When CuAl₂ (I4/mmm, #139) is calculated with PET-OMat-S (machine-learned potential), the E_f is -0.10 eV/atom. Measurements on CuAl2 (I4/mcm) find a formation enthalpy of -9.75 kcal/mol (298 K).

When Pb₄PSbBr₂ (P2/m, #10) is calculated with HSE06 (remark: doubtful: it includes the strain energy of another functional's geometry), the E_f is -0.40 eV/atom.

When NbMo₃S₇Se (P3m1, #156) is calculated with SOGGA (remark: doubtful: it includes the strain energy of another functional's geometry), the E_f is -0.97 eV/atom.

We ran PET-OMat-S (machine-learned potential) on WMo6 (C2/m) and found that its E_f is 0.00 eV/atom.

When CsKSF6 (P312) is calculated with HSE06, the E_f is -2.07 eV/atom.

When ZnSb₂Te (R3m, #160) is calculated with HSE06+D3(BJ), the E_f is -0.14 eV/atom.

We ran r2SCAN on FeZnZr2O6 (R3) and found that its E_f is -2.75 eV/atom.

When FeV₂TeO₅ (Cm, #8) is calculated with vdW-DF2 (remark: doubtful: it includes the strain energy of another functional's geometry), the E_f is -1.78 eV/atom.

When FeCo₃B₂ (Fmm2, #42) is calculated with SOGGA (remark: doubtful: it includes the strain energy of another functional's geometry), the E_f is -0.35 eV/atom.

When CaScSb₂ (I4/mmm, #139) is calculated with PET-OMAD-S (machine-learned potential), the E_f is -0.76 eV/atom.

We ran LDA on CaHfO3 (R-3) (remark: doubtful: it includes the strain energy of another functional's geometry) and found that its E_f is -3.70 eV/atom. In experiments on CaHfO3 (Pnma), the formation enthalpy is -433 kcal/mol (298 K).

When CoNi₂Si₂ (I4/mmm, #139) is calculated with r2SCAN, the E_f is -0.09 eV/atom.

We ran HSE06 on Hf3Zr2TaN6 (P3m1) and found that its E_f is -1.66 eV/atom.

We ran PBEsol on HfGe₇N₈O₄ (Imm2, #44) and found that its E_f is -0.57 eV/atom.

We ran HSE06 on Rh₃AgCu₂Al₂ (Pmmm, #47) and found that its E_f is -0.56 eV/atom.

When CoPt2Ni6 (C2/m) is calculated with r2SCAN (remark: doubtful: it includes the strain energy of another functional's geometry), the E_f is -0.07 eV/atom.

We ran HSE06 on Co₂CuSi₂ (R3m, #160) (remark: doubtful: it includes the strain energy of another functional's geometry) and found that its E_f is -0.03 eV/atom.

When La₄Zn₂Ga (R3̄m, #166) is calculated with AM05 (remark: doubtful: it includes the strain energy of another functional's geometry), the E_f is -0.23 eV/atom.

We ran TM on RuNi₃Al₄ (P4/mmm, #123) and found that its E_f is -0.66 eV/atom.

When NbWSe5 (P21/m) is calculated with rev-vdW-DF2, the E_f is -0.57 eV/atom.

We ran LDA on PdNiSn (P4/nmm, #129) and found that its E_f is -0.36 eV/atom.

When TlGaSTe (P3m1) is calculated with r2SCAN+D3(BJ), the E_f is -0.31 eV/atom.

We ran MACE-MPA-0 (machine-learned potential) on LaIr₂Zn₂ (I4/mmm, #139) and found that its E_f is -0.46 eV/atom.

We ran r2SCAN on Zr₆FeCu₅ (Immm, #71) and found that its E_f is -0.09 eV/atom.